DFT results

* NbWV₂O₈ (space group Cmm2, #35), neutral Nb-on-vanadium antisite (site 2 of 2), 24-atom simulation cell: DFT (PBEsol) density of electronic states g(E) within roughly 0.4 eV on either side of the Fermi level 0.408 states/eV per atom, spin polarization P close to the Fermi level 16.46 %, net spin magnetisation per cell 4.419 Bohr magnetons, largest local magnetic moment (spin contribution) 1.653 Bohr magnetons
* ZrSi2 (space group C2/c): DFT (PBEsol) density of electronic states g(E) within roughly 0.4 eV on either side of the Fermi level 0.247 states/eV per atom
* PtGa₂ (space group I4/mmm, #139), Ga-site Zn, 25% Zn doping, -0.8% biaxial strain in the (001) plane: AM05 density of electronic states g(E) within roughly 0.4 eV on either side of the Fermi level 0.356 states/eV per atom
* WTiSi₂ (space group Pmm2, #25): DFT (PBEsol) density of electronic states g(E) within roughly 0.4 eV on either side of the Fermi level 0.433 states/eV per atom
* ordered Ba₀.₅Sr₀.₅Pd₂As₂ (space group C2/m, #12): DFT (PBE) density of electronic states g(E) within roughly 0.4 eV on either side of the Fermi level 0.462 states/eV per atom
* Mo3ReSe8 (space group Pmm2), Bi substituting for Mo (site 1 of 3), 1 in 6: PBE+D3(BJ) density of electronic states g(E) within roughly 0.4 eV on either side of the Fermi level 0.503 states/eV per atom
* ordered Mg₀.₅Cd₀.₅Ag (space group Fm3̄m, #225): DFT (PBEsol) density of electronic states g(E) within roughly 0.4 eV on either side of the Fermi level 0.276 states/eV per atom
* Ta3CoW2Mo3 (space group R3): DFT (PBE) density of electronic states g(E) within roughly 0.4 eV on either side of the Fermi level 0.750 states/eV per atom, spin polarization P close to the Fermi level 7.72 %, largest local magnetic moment (spin contribution) 1.277 Bohr magnetons, energy relative to the composition-weighted average of TaWMo and TaCoMo in their P3m1 forms 23.43 meV/atom